BH3* dissociation to BH2* + H* on Cl/Mo(110) with 8.9 Cl atoms/nm² (supercell area of 1.12 nm²) was studied in harmonic transition-state theory on rev-vdW-DF2 (remark: this method missed its lab check on clean surfaces' barriers; any barrier to entering the layer is left out), where its log10 of the probability of reaction per impinging gas molecule at 300 °C, provided the layer does not block it equals 0.0.